{"compound": "SiO2 on Si0.75Ge0.25(001) strained to the silicon lattice", "system": "Si dangling bond (backed by two Si and one Ge, a model of the Pb1 centre) near the interface, 1.0 Å into the Si0.75Ge0.25 from interface 1, total charge 0, reaction: Si• + H2 → Si-H + H", "method": "LC-ωPBE + transition-state theory with a kT/h prefactor", "remark": "one path at one site in one model; the same calculation in HSE06 missed its lab check", "log10 of the ZPE-corrected forward rate constant in s⁻¹ at 125 °C": -0.5, "log10 of the ZPE-corrected forward rate constant in s⁻¹ at 400 °C": 5.2, "log10(k_reverse [s⁻¹]) at 125 °C, incl. ZPE": 10.3, "log10(k_reverse [s⁻¹]) at 400 °C, incl. ZPE": 11.6}
{"compound": "Si dangling bond with two N and one O back bonds near the Si(001)/Si4O5N2 interface", "system": "1.9 Å into the amorphous Si4O5N2 from interface 1, total charge 0, reaction: Si• + HCl → Si-Cl + H", "method": "HSE06 + transition-state theory with a kT/h prefactor", "remark": "one path at one site in one model; an end point may not be fully relaxed; not checked against measurements", "log10 of the ZPE-corrected forward rate constant in s⁻¹ at 125 °C": 3.5, "log10 of the ZPE-corrected forward rate constant in s⁻¹ at 400 °C": 7.6, "log10(k_reverse [s⁻¹]) at 125 °C, incl. ZPE": 5.9, "log10(k_reverse [s⁻¹]) at 400 °C, incl. ZPE": 9.0}
{"compound": "a C dangling bond (backed by three Si) near the interface of SiO2 on the polar faces of 4H-SiC (model 3)", "system": "0.8 Å into the 4H-SiC from interface 2, the C face, (000-1), of 4H-SiC against SiO2, total charge 0, reaction: C-H → bare C + H in a nearby bond", "method": "RPBE + transition-state theory with a kT/h prefactor", "remark": "one path at one site in one model; the bonds that change differ from those named; the same calculation in HSE06 missed its lab check", "log10 of the ZPE-corrected forward rate constant in s⁻¹ at 125 °C": -28.5, "log10 of the ZPE-corrected forward rate constant in s⁻¹ at 400 °C": -11.4, "log10(k_reverse [s⁻¹]) at 125 °C, incl. ZPE": 10.9, "log10(k_reverse [s⁻¹]) at 400 °C, incl. ZPE": 11.9}
{"compound": "missing O atom near the interface of amorphous SiO2 with amorphous InGaZnO4, atomistic model 2", "system": "3.2 Å into the amorphous InGaZnO4 from interface 1, total charge +2, reaction: H in the O vacancy + H on a nearby anion → the vacancy + H2", "method": "HSE06 + transition-state theory with a kT/h prefactor", "remark": "one path at one site in one model; may include a change elsewhere in the stack; not checked against measurements", "log10 of the ZPE-corrected forward rate constant in s⁻¹ at 125 °C": -2.9, "log10 of the ZPE-corrected forward rate constant in s⁻¹ at 400 °C": 3.8}
{"compound": "oxygen vacancy near the interface of a HfO2/SiO2 bilayer on (001)-oriented Si0.75Ge0.25 strained to the lattice parameter of Si", "system": "0.3 Å into the Si0.75Ge0.25 from interface 1, the upper (001) face of Si0.75Ge0.25 against SiO2, total charge 0, reaction: Si-Si + NH3 → Si-NH2 + H-Si", "method": "RPBE + transition-state theory with a kT/h prefactor", "remark": "one path at one site in one model; not checked against measurements", "log10 of the ZPE-corrected forward rate constant in s⁻¹ at 125 °C": -32.3, "log10 of the ZPE-corrected forward rate constant in s⁻¹ at 400 °C": -13.6, "log10(k_reverse [s⁻¹]) at 125 °C, incl. ZPE": -1.9, "log10(k_reverse [s⁻¹]) at 400 °C, incl. ZPE": 4.4}
{"compound": "near-interface Si dangling bond with three Si back-bonds at HfSiO4/Si(001)", "system": "0.6 Å into the Si from interface 1, the upper (001) face of Si against HfSiO4, total charge 0, reaction: Si• + HF → Si-F + H", "method": "LC-ωPBE + transition-state theory with a kT/h prefactor", "remark": "one path at one site in one model; the released atom ends up bonded, not free; more than one step, with one saddle converged; not checked against measurements", "log10 of the ZPE-corrected forward rate constant in s⁻¹ at 125 °C": -0.4, "log10 of the ZPE-corrected forward rate constant in s⁻¹ at 400 °C": 5.3, "log10(k_reverse [s⁻¹]) at 125 °C, incl. ZPE": 5.8, "log10(k_reverse [s⁻¹]) at 400 °C, incl. ZPE": 9.0}
{"compound": "interface between SiO2 and Si(001)", "system": "Si dangling bond (backed by three Si, a centre of the Pb family) near the interface, 0.9 Å into the Si from interface 1, total charge +1, reaction: Si-H + H in a bond of the channel → bare Si + H2", "method": "HSE06 + transition-state theory with a kT/h prefactor", "remark": "one path at one site in one model; the H2 is bound to the site; may include a change elsewhere in the stack; this method missed its lab check", "log10 of the ZPE-corrected forward rate constant in s⁻¹ at 125 °C": -1.7, "log10 of the ZPE-corrected forward rate constant in s⁻¹ at 400 °C": 4.5, "log10(k_reverse [s⁻¹]) at 125 °C, incl. ZPE": 8.7, "log10(k_reverse [s⁻¹]) at 400 °C, incl. ZPE": 10.6}
{"compound": "regular aluminum-oxygen bond near the interface of amorphous Al2O3 on amorphous InGaZn4O7", "system": "2.9 Å into the amorphous Al2O3 from interface 1, total charge 0, reaction: Al-O + H2O → Al-OH + H-O", "method": "HISS + transition-state theory with a kT/h prefactor", "remark": "one path at one site in one model; the bonds that change differ from those named; more than one step, with one saddle converged; not checked against measurements", "log10 of the ZPE-corrected forward rate constant in s⁻¹ at 125 °C": -2.8, "log10 of the ZPE-corrected forward rate constant in s⁻¹ at 400 °C": 3.9, "log10(k_reverse [s⁻¹]) at 125 °C, incl. ZPE": 1.0, "log10(k_reverse [s⁻¹]) at 400 °C, incl. ZPE": 6.1}
{"compound": "near-interface oxygen vacancy in a-HfO2/a-InGaZn4O7", "system": "6.6 Å into the amorphous InGaZn4O7 from interface 2, total charge 0, reaction: the O vacancy + H2 → 2 H on its cations", "method": "RPBE + transition-state theory with a kT/h prefactor", "remark": "one path at one site in one model; not checked against measurements", "log10 of the ZPE-corrected forward rate constant in s⁻¹ at 125 °C": 3.4, "log10 of the ZPE-corrected forward rate constant in s⁻¹ at 400 °C": 7.5, "log10(k_reverse [s⁻¹]) at 125 °C, incl. ZPE": 1.8, "log10(k_reverse [s⁻¹]) at 400 °C, incl. ZPE": 6.6}
{"compound": "Si dangling bond with two N and one O back bonds near the Si(001)/Si2N2O interface", "system": "3.4 Å into the amorphous Si2N2O from interface 2, total charge 0, reaction: Si-F + H2O → Si-OH + HF", "method": "r²SCAN + transition-state theory with a kT/h prefactor", "remark": "one path at one site in one model; not checked against measurements", "log10 of the ZPE-corrected forward rate constant in s⁻¹ at 125 °C": -4.8, "log10 of the ZPE-corrected forward rate constant in s⁻¹ at 400 °C": 2.6}
{"compound": "Si dangling bond back-bonded to three N atoms near the interface of Si3N4 on the polar faces of GaN", "system": "5.1 Å into the amorphous Si3N4 from interface 2, the N face, (000-1), of GaN against Si3N4, total charge 0, reaction: Si• + NH3 → Si-NH2 + H", "method": "HISS + transition-state theory with a kT/h prefactor", "remark": "one path at one site in one model; the bonds that change differ from those named; the released atom ends up bonded, not free; a carrier stays in the bands, so the reacting atoms have another charge; not checked against measurements", "log10 of the ZPE-corrected forward rate constant in s⁻¹ at 125 °C": 3.3, "log10 of the ZPE-corrected forward rate constant in s⁻¹ at 400 °C": 7.4, "log10(k_reverse [s⁻¹]) at 125 °C, incl. ZPE": 3.0, "log10(k_reverse [s⁻¹]) at 400 °C, incl. ZPE": 7.3}
{"compound": "a Si dangling bond (backed by three N) near the interface of Si3N4 on the polar faces of Al0.25Ga0.75N", "system": "1.0 Å into the amorphous Si3N4 from interface 2, the N face, (000-1), of Al0.25Ga0.75N against Si3N4, total charge 0, reaction: Si• + H2 → Si-H + H", "method": "LC-ωPBE + transition-state theory with a kT/h prefactor", "remark": "one path at one site in one model; not checked against measurements", "log10 of the ZPE-corrected forward rate constant in s⁻¹ at 125 °C": 7.2, "log10 of the ZPE-corrected forward rate constant in s⁻¹ at 400 °C": 9.8}
{"compound": "near-interface oxygen vacancy in a-HfO2/a-InGa3Zn2O8", "system": "0.9 Å into the amorphous HfO2 from interface 2, total charge +1, reaction: H in the O vacancy → the vacancy + H on a nearby anion", "method": "HSE06 + transition-state theory with a kT/h prefactor", "remark": "one path at one site in one model; not checked against measurements", "log10 of the ZPE-corrected forward rate constant in s⁻¹ at 125 °C": -7.0, "log10 of the ZPE-corrected forward rate constant in s⁻¹ at 400 °C": 1.4}
{"compound": "O vacancy near the amorphous Al2O3/β-Ga2O3(-201) interface", "system": "1.1 Å into the amorphous Al2O3 from interface 1, total charge +1, reaction: H in the O vacancy → the vacancy + H on a nearby anion", "method": "r²SCAN + transition-state theory with a kT/h prefactor", "remark": "one path at one site in one model; not checked against measurements", "log10 of the ZPE-corrected forward rate constant in s⁻¹ at 125 °C": -14.0, "log10 of the ZPE-corrected forward rate constant in s⁻¹ at 400 °C": -2.8}
{"compound": "O vacancy near the interface of amorphous Al2O3 on bixbyite In2O3(001)", "system": "0.0 Å into the amorphous Al2O3 from interface 2, total charge 0, reaction: the O vacancy + H2 → 2 H on its cations", "method": "HSE06 + transition-state theory with a kT/h prefactor", "remark": "one path at one site in one model; not checked against measurements", "log10 of the ZPE-corrected forward rate constant in s⁻¹ at 125 °C": 9.9, "log10 of the ZPE-corrected forward rate constant in s⁻¹ at 400 °C": 11.4, "log10(k_reverse [s⁻¹]) at 125 °C, incl. ZPE": 4.6, "log10(k_reverse [s⁻¹]) at 400 °C, incl. ZPE": 8.3}
{"compound": "As_2O≡Ga• near Al2O3 on cation-terminated In0.5Ga0.5As(001)", "system": "0.5 Å into the In0.5Ga0.5As from interface 1, the upper cation-terminated (001) face of In0.5Ga0.5As against Al2O3, total charge +1, reaction: Ga-H + H on an anion → bare Ga + H2", "method": "r²SCAN + transition-state theory with a kT/h prefactor", "remark": "one path at one site in one model; not checked against measurements", "log10 of the ZPE-corrected forward rate constant in s⁻¹ at 125 °C": 5.9, "log10 of the ZPE-corrected forward rate constant in s⁻¹ at 400 °C": 9.0, "log10(k_reverse [s⁻¹]) at 125 °C, incl. ZPE": 9.4, "log10(k_reverse [s⁻¹]) at 400 °C, incl. ZPE": 11.1}
{"compound": "a regular Al-O bond near the interface of amorphous Al2O3 on amorphous InGaZnO4", "system": "0.3 Å into the amorphous InGaZnO4 from interface 1, total charge 0, reaction: among the atoms of Al-O + H2, a step that breaks In-O, Zn-O, Zn-O and H-H and forms Zn-O, Zn-H, Zn-O and O-H", "method": "r²SCAN + transition-state theory with a kT/h prefactor", "remark": "one path at one site in one model; a more direct path may be much lower; not checked against measurements", "log10 of the ZPE-corrected forward rate constant in s⁻¹ at 125 °C": -9.5, "log10 of the ZPE-corrected forward rate constant in s⁻¹ at 400 °C": -0.1, "log10(k_reverse [s⁻¹]) at 125 °C, incl. ZPE": 2.7, "log10(k_reverse [s⁻¹]) at 400 °C, incl. ZPE": 7.1}
{"compound": "N DB with three Ga back bonds near the Al2O3/(0001) GaN interface", "system": "1.1 Å into the GaN from interface 2, the N face, (000-1), of GaN against Al2O3, total charge 0, reaction: among the atoms of N• + H2, a step that breaks N-H and forms N-H", "method": "HSE06 + transition-state theory with a kT/h prefactor", "remark": "one path at one site in one model; a more direct path may be much lower; the dangling bond's spin starts on another atom; not checked against measurements", "log10 of the ZPE-corrected forward rate constant in s⁻¹ at 125 °C": 5.3, "log10 of the ZPE-corrected forward rate constant in s⁻¹ at 400 °C": 8.7, "log10(k_reverse [s⁻¹]) at 125 °C, incl. ZPE": 5.3, "log10(k_reverse [s⁻¹]) at 400 °C, incl. ZPE": 8.7}
{"compound": "near-interface Ge dangling bond backed by three O, GeO2 on Ge(001)", "system": "3.7 Å into the amorphous GeO2 from interface 2, total charge 0, reaction: Ge-H + H2O → Ge-OH + H2", "method": "RPBE + transition-state theory with a kT/h prefactor", "remark": "one path at one site in one model; not checked against measurements", "log10 of the ZPE-corrected forward rate constant in s⁻¹ at 125 °C": -18.0, "log10 of the ZPE-corrected forward rate constant in s⁻¹ at 400 °C": -5.1}